Calculated properties

IrRhPt4Al8 (P2/m) / optB88-vdW / near-Fermi-level density of states (DOS, window half-width ≈ 0.4 eV) 0.166 states/eV per atom
MgYPd5AsP (P4mm) / r2SCAN / near-Fermi-level density of states (DOS, window half-width ≈ 0.4 eV) 0.271 states/eV per atom / isotropic shear modulus μ (Hill approximation) 44.16 GPa / VRH-averaged elastic modulus E 119.6 GPa / formation energy referenced to the P4/mmm phases of MgYPd5P2 and MgYPd5As2 3.745 meV atom⁻¹ / Poisson's ratio (Voigt–Reuss–Hill average) 0.355 / aggregate compressional wave velocity V_P 4.812 km s⁻¹
Ir2NiCu2Al5 (Amm2), substitutional cadmium impurity at the aluminum site (Cd_Al) (next to 6 Al, 6 Cu and 2 Ni), 1 in 20 / HSE06 / near-Fermi-level density of states (DOS, window half-width ≈ 0.4 eV) 0.196 states/eV per atom
Pd2AuSe3 (P-3m1), Cu substituting for Au, 1 in 6 / HISS / near-Fermi-level density of states (DOS, window half-width ≈ 0.4 eV) 0.173 states/eV per atom
ordered Mg0.8Zn0.2Y (P4/mmm), substitutional calcium impurity at the yttrium site (Ca_Y) (site 2 of 3), 20% Ca / r²SCAN+SOC / near-Fermi-level density of states (DOS, window half-width ≈ 0.4 eV) 0.878 states/eV per atom
Sc5Si2Bi (Fmmm) / r²SCAN+D3(BJ) / near-Fermi-level density of states (DOS, window half-width ≈ 0.4 eV) 1.069 states/eV per atom
TaMoSSe3 (P3m1), substitutional arsenic impurity at the sulfur site (As_S) (next to 3 Mo), 1 in 6 / r²SCAN+D3(BJ) / near-Fermi-level density of states (DOS, window half-width ≈ 0.4 eV) 0.442 states/eV per atom
Pd15AgSn4 (P4/mmm), neutral palladium monovacancy (V_Pd) (site 4 of 6), 40-atom cell / r²SCAN+SOC / near-Fermi-level density of states (DOS, window half-width ≈ 0.4 eV) 0.603 states/eV per atom
Mn5Si3-type Y5Si3, substitutional barium impurity at the yttrium site (Ba_Y) (15-fold site), 1 in 20 / r2SCAN / near-Fermi-level density of states (DOS, window half-width ≈ 0.4 eV) 0.586 states/eV per atom
Sr3AlO (Pm-3m) / PBEsol+D3 / near-Fermi-level density of states (DOS, window half-width ≈ 0.4 eV) 0.708 states/eV per atom
HfNiGa (P-62m) / PBEsol / near-Fermi-level density of states (DOS, window half-width ≈ 0.4 eV) 0.410 states/eV per atom
HfZr2Pd4As4 (P1) / TASK / near-Fermi-level density of states (DOS, window half-width ≈ 0.4 eV) 0.166 states/eV per atom
TiTa5Al2C4 (P-3m1) / HSE06 / near-Fermi-level density of states (DOS, window half-width ≈ 0.4 eV) 0.190 states/eV per atom
CoSn2 (I4/mcm), substitutional titanium impurity at the tin site (Ti_Sn), 1 in 16 / HSE06 / near-Fermi-level density of states (DOS, window half-width ≈ 0.4 eV) 0.337 states/eV per atom
C15 YbFe2 / LAK (remark: 4f moments left out) / near-Fermi-level density of states (DOS, window half-width ≈ 0.4 eV) 1.184 states/eV per atom / DOS spin polarization near E_F -77.47 % / maximum site-projected spin moment 2.720 μB
CaPd2Ag4 (I4/mmm) / r2SCAN / near-Fermi-level density of states (DOS, window half-width ≈ 0.4 eV) 0.310 states/eV per atom